First-principles data

Experimentally, ZnGa2Se4 (phase not stated) has a band gap of 2.2 eV (298 K, approximate; structure uncertain). HISS predicts that ZnGa2Se4 (No. 111) has a calculated band gap of 2.65 eV.
r2SCAN+SOC gives BaRhAg2 (No. 166) a formation energy per atom of -0.06 eV per atom.
DFT-r2SCAN predicts that RuIr5 (No. 65) (+2% equibiaxial strain in (001)) has a mean atomic volume of 14.4 A^3/atom.
DFT-HSE06 predicts that Pb2ZnSeS2 (No. 15) has a calculated min. direct gap of 1.608 eV and a directionally averaged hole effective mass (harmonic mean) of 0.367 m0.
DFT (LDA) predicts that YWN3 (No. 63) has a formation energy per atom of -1.31 eV per atom.
Experimentally, ZnGeN2 (Pna21) has a band gap of 3.4 eV (vapor-liquid-solid grown, photoluminescence). revPBE0 gives orthorhombic ZnGeN2 (No. 33) a calculated band gap of 3.99 eV.
OFR2 gives WAl3 (No. 123) a mean atomic volume of 15.4 A^3/atom.
MACE-MPA-0+D3(BJ) (machine-learned potential) gives As4Se4I3Br (Cm) an incompressibility of 25 GPa.
DFT-PBEsol gives Li6Br2ICl3 (P1) a polycrystalline transverse sound velocity of 1.631 km/s and a θD^el of 191.3 K.
DFT-PBEsol predicts that InAl3As4 (No. 6) (remark: without LO-TO splitting) has a highest optical phonon frequency at Γ of 359 cm⁻¹.
DFT (LDA) predicts that Cu2InSbO6 (R3) has a magnetic moment per atom of 0.00 μB per atom.
rev-vdW-DF2 gives Ca10MgCd (No. 139) (remark: doubtful: it includes the strain energy of another functional's geometry) a formation energy per atom of -0.07 eV per atom.
DFT-PBEsol gives NaLiZrF6 (No. 149) a G_VRH of 16.18 GPa, a VRH Young's modulus of 41.27 GPa, a c11 of 62.98 GPa, a c12 of 27.36 GPa and a c13 of 18.15 GPa.
PET-OMat-S (machine-learned potential) predicts that In2AlAs2Bi (Cm) (remark: without LO-TO splitting) has a highest optical phonon frequency at Γ of 323 cm⁻¹.
DFT-r2SCAN gives V2CSi (No. 31) (using the Mo2CSi cell parameters) a mean NN distance of 2.163 Å and a mean first-shell distance at the V site of 2.044 Å.
When unstrained InP (cubic, F-43m) is measured, the band gap is 1.34 eV (293 K). OFR2 gives InP (+0.8% strain applied along the [110] axis) a calculated band gap of 0.70 eV.
DFT-HSE06 gives HfTiGe4 (No. 38) (-1.2% equibiaxial strain in (001)) a mean atomic volume of 16.6 A^3/atom.
DFT-r2SCAN gives Y2S2Se (No. 71) (+6.75% shear deformation between [010] and [100]) a softest optical mode frequency at q = 0 (negative if unstable) of 65.50 cm⁻¹.
HSE06+D3 gives TeAsBr (No. 156) (using the TeAsCl cell parameters) a calculated band gap of 1.34 eV.
DFT-r2SCAN predicts that Sc2PdCu (No. 123) has a density of 6.192 g/cm3, a mean NN distance of 2.821 Å, a lattice parameter a of 3.288 Å, a c lattice constant of 6.445 Å and an average distance from the Cu site to its 8 nearest neighbors of 2.812 Å.
DFT-PBEsol gives wurtzite-kesterite Cu2ZnSiS4 (+1.5% equibiaxial strain in (001)) a static dielectric constant κ of 9.8.
DFT-r2SCAN predicts that ScBa2TaO6 (No. 38) (remark: doubtful) has a conduction-band effective mass of 0.68 m0.
PET-OMat-S (machine-learned potential) predicts that In2Ga2N3Sb (No. 6) has a G_VRH of 37.84 GPa, a VRH Young's modulus of 99.40 GPa, a Poisson's ratio νH in the Hill approximation of 0.314, a longitudinal sound velocity vl (polycrystalline) of 4.707 km/s, a polycrystalline transverse sound velocity of 2.453 km/s and a θD^el of 314.2 K.
DFT-r2SCAN gives YHOSe (P21/m) (remark: doubtful) a directionally averaged hole effective mass (harmonic mean) of 0.852 m0.